Simulation summary

monoclinic Ge3Si2Sn [#8] by PET-OMAD-S (machine-learned potential) => formation energy per atom 0.06 eV per atom